Simulation summary

## borosilicate glass (Si$_{30}$B$_{8}$O$_{72}$ model, Si:B = 15:4), one N2 molecule, at one cell's bottleneck, in a ring of 7 Si, 3 B and 10 O atoms, centred 2.42 Å from the nearest atom of the undisturbed glass, closest contact N to B 2.66 Å, at the transition state
r²SCAN+rVV10 results
remark: the glass is a bond-switching model
harmonic wavenumber of the guest with the glass held still (highest mode): 2490 cm-1
harmonic wavenumber of the guest with the glass held still (2nd highest mode): 240 cm-1
harmonic wavenumber of the guest with the glass held still (3rd highest mode): 200 cm-1
harmonic wavenumber of the guest with the glass held still (4th highest mode): 110 cm-1
harmonic wavenumber of the guest with the glass held still (5th highest mode): 90 cm-1

## amorphous GeO2, one NH3 molecule, at one cell's lowest site, centred 2.54 Å from the nearest atom of the undisturbed glass, closest contact H to O 1.79 Å, at rest
r²SCAN+rVV10 results
remark: a learned potential made the glass
harmonic wavenumber of the guest with the glass held still (highest mode): 3520 cm-1
harmonic wavenumber of the guest with the glass held still (2nd highest mode): 3450 cm-1
harmonic wavenumber of the guest with the glass held still (3rd highest mode): 3290 cm-1
harmonic wavenumber of the guest with the glass held still (4th highest mode): 1640 cm-1
harmonic wavenumber of the guest with the glass held still (5th highest mode): 1610 cm-1
harmonic wavenumber of the guest with the glass held still (6th highest mode): 1310 cm-1

## Si-rich a-SiN:H with 13 at.% H (Si$_{52}$N$_{56}$H$_{16}$ model), one He atom, at one cell's bottleneck, in a ring of 6 Si and 6 N atoms, centred 1.89 Å from the nearest atom of the undisturbed glass, closest contact He to N 2.14 Å, at the transition state
r²SCAN+rVV10 results
remark: the glass is a bond-switching model
harmonic wavenumber of the guest with the glass held still (highest mode): 760 cm-1
harmonic wavenumber of the guest with the glass held still (2nd highest mode): 490 cm-1

## amorphous SiOₓ with x = 1.5 (modelled as Si44O66), one NH3 molecule, at one cell's lowest site, centred 2.45 Å from the nearest atom of the undisturbed glass, closest contact N to Si 2.10 Å, at rest
r²SCAN+rVV10 results
remark: the glass is a bond-switching model
harmonic wavenumber of the guest with the glass held still (highest mode): 3530 cm-1
harmonic wavenumber of the guest with the glass held still (2nd highest mode): 3490 cm-1
harmonic wavenumber of the guest with the glass held still (3rd highest mode): 3390 cm-1
harmonic wavenumber of the guest with the glass held still (4th highest mode): 1630 cm-1
harmonic wavenumber of the guest with the glass held still (5th highest mode): 1610 cm-1
harmonic wavenumber of the guest with the glass held still (6th highest mode): 1260 cm-1

## a-GeS$_{2}$, one CO2 molecule, saddle point at a single cell's diffusion bottleneck, whose center is 2.53 Å from the closest atom of the guest-free glass, closest contact d(O–S) = 2.82 Å
r²SCAN+rVV10 results
remark: a learned potential made the glass
harmonic wavenumber of the guest with the glass held still (7th highest mode): 140 cm-1
harmonic wavenumber of the guest with the glass held still (8th highest mode): 60 cm-1

## a-GeSe$_{2}$, one CH4 molecule, saddle point at a single cell's diffusion bottleneck, whose center is 2.13 Å from the closest atom of the guest-free glass, closest contact d(H–Se) = 2.56 Å
r²SCAN+rVV10 results
remark: a learned potential made the glass
harmonic wavenumber of the guest with the glass held still (7th highest mode): 1330 cm-1
harmonic wavenumber of the guest with the glass held still (8th highest mode): 1310 cm-1
harmonic wavenumber of the guest with the glass held still (9th highest mode): 1290 cm-1
harmonic wavenumber of the guest with the glass held still (10th highest mode): 360 cm-1
harmonic wavenumber of the guest with the glass held still (11th highest mode): 310 cm-1
harmonic wavenumber of the guest with the glass held still (12th highest mode): 290 cm-1

## a-SiO$_{2}$ (normal density, bond-switching model), one Xe atom, at one cell's bottleneck, in a ring of 8 Si and 8 O atoms, centred 2.06 Å from the nearest atom of the undisturbed glass, closest contact Xe to O 2.81 Å, at the transition state
r²SCAN+rVV10 results
remark: the glass is a bond-switching model
harmonic wavenumber of the guest with the glass held still (highest mode): 160 cm-1
harmonic wavenumber of the guest with the glass held still (2nd highest mode): 80 cm-1

## a-MgAl$_{2}$O$_{4}$, one triplet O2 molecule, energetically preferred site in one glass model, centered 1.63 Å from the nearest atom of the unperturbed network, closest approach O–Mg at 2.37 Å, guest at rest
r²SCAN+rVV10 results
remark: a learned potential made the glass; bonds of the glass change; the search can miss sites where the gas takes an electron or reacts
harmonic wavenumber of the guest with the glass held still (highest mode): 1500 cm-1
harmonic wavenumber of the guest with the glass held still (2nd highest mode): 230 cm-1
harmonic wavenumber of the guest with the glass held still (3rd highest mode): 210 cm-1
harmonic wavenumber of the guest with the glass held still (4th highest mode): 160 cm-1
harmonic wavenumber of the guest with the glass held still (5th highest mode): 120 cm-1
harmonic wavenumber of the guest with the glass held still (6th highest mode): 50 cm-1

## a-TiO$_{2}$, one N2 molecule, saddle point at a single cell's diffusion bottleneck, whose center is 1.57 Å from the closest atom of the guest-free glass, closest contact d(N–O) = 2.17 Å
r²SCAN+rVV10 results
remark: a learned potential made the glass; bonds of the glass change; the gas only turns or shifts at the saddle; the barrier is only a lower bound for its path; a lower path may be missing
harmonic wavenumber of the guest with the glass held still (highest mode): 2310 cm-1
harmonic wavenumber of the guest with the glass held still (2nd highest mode): 430 cm-1
harmonic wavenumber of the guest with the glass held still (3rd highest mode): 350 cm-1
harmonic wavenumber of the guest with the glass held still (4th highest mode): 300 cm-1
harmonic wavenumber of the guest with the glass held still (5th highest mode): 230 cm-1

## a-Nb$_{2}$O$_{5}$, one N2 molecule, at one cell's bottleneck, in a ring of 7 Nb and 7 O atoms, centred 2 Å from the nearest atom of the undisturbed glass, closest contact N to O 2.38 Å, at the transition state
r²SCAN+rVV10 results
remark: a learned potential made the glass; bonds of the glass change; a lower path may be missing
harmonic wavenumber of the guest with the glass held still (highest mode): 2450 cm-1
harmonic wavenumber of the guest with the glass held still (2nd highest mode): 340 cm-1
harmonic wavenumber of the guest with the glass held still (3rd highest mode): 310 cm-1
harmonic wavenumber of the guest with the glass held still (4th highest mode): 220 cm-1
harmonic wavenumber of the guest with the glass held still (5th highest mode): 170 cm-1

## amorphous InGaZnO4, one Ar atom, at one cell's bottleneck, centred 0.75 Å from the nearest atom of the undisturbed glass, closest contact Ar to In 2.70 Å, at the transition state
r²SCAN+rVV10 results
remark: a learned potential made the glass; bonds of the glass change; the gas only turns or shifts at the saddle; a lower path may be missing
harmonic wavenumber of the guest with the glass held still (highest mode): 250 cm-1
harmonic wavenumber of the guest with the glass held still (2nd highest mode): 190 cm-1